{"formula": "trigonal Sn6CuAu3Pd2", "sg": "P-3m1, trigonal", "case": "(10-10) slab, 3.6 Å thick", "xc": "PBEsol", "surface energy [J/m2]": 0.79}
{"formula": "La2AsSb", "sg": "C2/m", "xc": "BEEF-vdW", "density of states within about 0.4 eV of the Fermi level [states/eV per atom]": 0.181}
{"formula": "rhombohedral AlGa4PSb4", "sg": "R3m, rhombohedral", "case": "Si on the Ga site (Si_Ga) (site 3 of 4), 1-in-12 replacement", "xc": "PBEsol", "remark": "doubtful: it relaxed to a cell whose proportions differ from the given one's by over 8%", "substitution energy [eV]": 1.15}
{"formula": "tetragonal RuTi2B2", "sg": "P4/mbm, tetragonal", "case": "neutral Ru antisite on the Ti site (Ru_Ti), relative to the pure elements, supercell of 30 atoms", "xc": "r²SCAN", "formation energy [eV]": 2.41}
{"formula": "tetragonal In3Zr", "sg": "I4/mmm, tetragonal", "case": "(100) slab, 6.3 Å thick", "xc": "LDA", "work function [eV]": 4.36}
{"formula": "anatase TiO2", "sg": "I41/amd", "case": "As substituting for O, 1 in 20", "xc": "HSE06", "substitution energy [eV]": 7.71}
{"formula": "tetragonal Co2IrNb", "sg": "P4/mmm, tetragonal", "case": "neutral Nb vacancy defect (Vac_Nb), relative to the pure elements, supercell of 32 atoms", "xc": "mBEEF", "remark": "doubtful: it includes the strain energy of another functional's geometry", "formation energy [eV]": 4.93}
{"formula": "SrIrZnSn", "sg": "R3m", "case": "In substituting for Sn, 1 in 8", "xc": "r²SCAN", "density of states within about 0.4 eV of the Fermi level [states/eV per atom]": 0.434}
{"formula": "monoclinic Al4GaInN2P4", "sg": "Cm, monoclinic", "xc": "TPSS", "remark": "doubtful: it includes the strain energy of another functional's geometry", "formation energy [eV/atom]": -0.57}
{"formula": "Mg2PbMnO6", "sg": "R3", "xc": "r²SCAN", "lattice constant a [Å]": 5.180, "lattice constant c [Å]": 13.88}
{"formula": "tetragonal MoCs2F5", "sg": "P4/mmm, tetragonal", "case": "neutral native Cs interstitial (Cs_i), periodic cell with 32 atoms", "xc": "HSE06", "calculated widest gap near the Fermi level [eV]": 3.728, "calculated gap between filled and empty levels [eV]": 0.000}
{"formula": "La2AsSe", "sg": "R-3m", "case": "neutral La interstitial, 28-atom cell, from the pure elements", "xc": "PBEsol", "formation energy [eV]": 4.13}
{"formula": "rhombohedral Ni8Ti3Sc", "sg": "R3m, rhombohedral", "xc": "HSE06", "calculated band gap [eV]": 0.00}
{"formula": "tetragonal ZnMoNbTi", "sg": "P4mm, tetragonal", "case": "(110) slab, 4.6 Å thick", "xc": "PBEsol+DMFT", "largest lasting moment of a d shell in the paramagnet [μB]": 0.179, "largest instantaneous moment of a d shell [μB]": 1.780, "mass enhancement of the quasiparticles": 1.141}
{"formula": "CaLaGaSi", "sg": "Amm2", "case": "neutral Si interstitial, 28-atom cell, from the pure elements", "xc": "HSE06", "remark": "doubtful: it includes the strain energy of another functional's geometry", "formation energy [eV]": 1.29}
{"formula": "ScZr5N6", "sg": "C2/m", "case": "(010) surface, 4.8 Å film", "xc": "HISS", "calculated band gap [eV]": 0.00}